{"compound": "Ir(111), with a quarter layer of O in fcc hollows (2×2)", "system": "surface Ir atom (bonded to 9 Ir, and to Al of the adsorbate; 1.3 Å below the adsorbate-free surface's top heavy atom) beside reacted AlEt3 (split into C4H10Al (on Ir and O) and C2H5 (on O)), coverage 0.98 per nm²", "method": "r2SCAN+rVV10", "remark": "other products may be lower", "shortest Ir–Ir bond length [Å]": 2.64, "d_max(Ir–Ir) [Å]": 2.79, "Ir(surface)-Al(adsorbate) bond distance [Å]": 2.46}